Calculated properties

| Formula | Space group | System | Method | Result |
|---|---|---|---|---|
| alpha-germanium nitride | - | Nb_Ge defect (site 2 of 2), 1 in 12 | r2SCAN | net spin magnetisation per cell 1 μ_B |
| Ru2CoNi | P-6m2 | (11-20) surface, 6.5 Å film | PBEsol+DMFT | maximum dynamically screened moment of a d shell in the paramagnetic state 1.100 μ_B; max. d-shell μ_inst 1.744 μ_B; ratio of the quasiparticle effective mass to the band mass 1.931 |